Simulation summary

Calculations on a neutral S vacancy (site 6 of 10) in W4MoS10 [R3m] (45-atom cell) with HSE06+D3(BJ) (remark: doubtful) yield a calculated widest gap near the Fermi level of 0.561 eV.

Calculations on Lu2TaNbO8 [#3] with HSE yield a calculated widest gap near the Fermi level of 5.315 eV and a calculated gap between filled and empty levels of 5.315 eV.

With GW (G0W0@PBEsol), we obtain for WMo2S3Se3 [#156] a calculated widest gap near the Fermi level of 1.167 eV and a calculated gap between filled and empty levels of 1.167 eV.

Calculations on the neutral copper interstitial in Hf2ZrS3Se3 [#157] (27-atom cell) with MGGAC yield a calculated widest gap near the Fermi level of 1.173 eV and a calculated gap between filled and empty levels of 0.000 eV.

With GGA-PBEsol, we obtain for a neutral aluminum-on-indium antisite defect (site 4 of 4) in In4AlPAs4 [#8] (30-atom cell) a calculated widest gap near the Fermi level of 0.246 eV and a calculated gap between filled and empty levels of 0.246 eV.

Calculations on a silicon atom occupying a germanium lattice site in inverse perovskite Sr3GeO [#62] (1 in 8) with PBEsol+D3(BJ) yield a calculated widest gap near the Fermi level of 0.348 eV and a calculated gap between filled and empty levels of 0.348 eV.

Calculations on an antimony atom occupying a sulfur lattice site (5-fold site) in SrSnS3 [#63] (1 in 18) with CAM-B3LYP yield a calculated widest gap near the Fermi level of 3.074 eV, a calculated gap between filled and empty levels of 3.074 eV, a net spin moment of the cell of 1 μB and a largest spin moment on one atom of 0.455 μB.

Calculations on the neutral helium interstitial in ordered CdS0.5Se0.5 [#122] (40-atom cell) with GGA-PBEsol yield a calculated widest gap near the Fermi level of 0.777 eV and a calculated gap between filled and empty levels of 0.777 eV.

Calculations on a neutral missing zinc atom in PbHgZn2Te4 [#25] (32-atom cell) with HISS yield a calculated widest gap near the Fermi level of 1.259 eV.

Calculations on RaB2SnO6 [#148] with r²SCAN yield a calculated widest gap near the Fermi level of 4.363 eV and a calculated gap between filled and empty levels of 4.363 eV.

With rVV10, we obtain for PbSnSSe [#8] a calculated widest gap near the Fermi level of 0.728 eV and a calculated gap between filled and empty levels of 0.728 eV.

With GGA-PBEsol, we obtain for a neutral antimony-on-iron antisite defect in Ca2FeSbO6 [#14] (40-atom cell) (remark: not the ground state; doubtful) a calculated widest gap near the Fermi level of 0.672 eV.